First-principles data

* intermetallic Pt2Sn5(10-11) surface (R-3m), 7.8 Å film: r²SCAN vacuum work function 4.3 eV
* tantalum niobium arsenide TaNb2As (I-4), (110) surface, 14.5 Å film: HSE06 vacuum work function 3.7 eV
* TaW (Fd-3m), (110) surface, 4.5 Å film: r²SCAN (remark: doubtful) vacuum work function 4.6 eV
* LuFeNO (P4/mmm), (110) surface, 4.6 Å film: TM vacuum work function 2.9 eV
* intermetallic Co3Ag2Al(100) surface (C2/m), 4.1 Å film: PBEsol+SOC vacuum work function 4.3 eV
* intermetallic CrRu3(100) surface (Imm2), 5.3 Å film: PBEsol vacuum work function 4.6 eV
* palladium sulfide Pd3S2 (R32), (10-11) surface, 4.4 Å film: r²SCAN vacuum work function 4.9 eV
* intermetallic SrPtAuAl5(100) surface (Imm2), 8.2 Å film: r²SCAN vacuum work function 4.1 eV
* yttrium tantalum nitride YTaN2 (R-3m), (10-10) surface, 3.7 Å film: BLYP vacuum work function 2.3 eV
* scandium platinum zinc silicide Sc3PtZn3Si2 (P-62m), (10-10) surface, 16.9 Å film: PBEsol vacuum work function 3.4 eV
* intermetallic UAu2Al2(110) surface (Cmme), 8.5 Å film: rVV10 (remark: not the ground state) vacuum work function 4.3 eV
* intermetallic La2AgIn3(11-20) surface (P3m1), 7.3 Å film: HSE06 vacuum work function 3.6 eV